Simulation summary

tetragonal ZrFe2B2 (I4/mmm) / r2SCAN+SOC / spin part of the magnetisation 0.87 T
cubic Co2MnAl (Fm-3m) / r2SCAN+SOC / spin part of the magnetisation 1.06 T [measured: saturation magnetisation = 0.988 T (bulk)]
tetragonal ScFe2BP (I4mm) / r2SCAN+SOC / spin part of the magnetisation 0.92 T
ZrFe4Au (F-43m) / r2SCAN+SOC / spin part of the magnetisation 1.26 T
cubic MgFePdPt (F-43m) / r2SCAN+SOC / spin part of the magnetisation 0.74 T
YFe2In (Pmma) / r2SCAN+SOC / spin part of the magnetisation 0.70 T
orthorhombic GdI3·9H2O (Pmmn) / r2SCAN+SOC / spin part of the magnetisation 0.21 T
tetragonal Mn2NiGa (I-4m2) / r2SCAN+SOC / spin part of the magnetisation 0.14 T
tetragonal V2MnNi9 (P4/mmm) / r2SCAN+SOC / spin part of the magnetisation 0.47 T
tetragonal Co2NiGe (I4/mmm) / r2SCAN+SOC / spin part of the magnetisation 0.91 T
cubic TiW (Fd-3m) / r2SCAN+SOC / spin part of the magnetisation 0.36 T
cubic V3Fe3C (Fd-3m) / r2SCAN+SOC / spin part of the magnetisation 0.67 T
Y4CoCu3 (P4/mmm) / r2SCAN+SOC / spin part of the magnetisation 0.06 T
Zr3Co7Ni2 (R-3m) / r2SCAN+SOC / spin part of the magnetisation 0.63 T
cubic Fe3Sn (Pm-3m) / r2SCAN+SOC / spin part of the magnetisation 1.65 T [measured: Fe3Sn (P63/mmc): saturation magnetisation = 1.48 T (300 K)]
CsCl-type cobalt monosilicide (Pm-3m) / r2SCAN+SOC / spin part of the magnetisation 0.52 T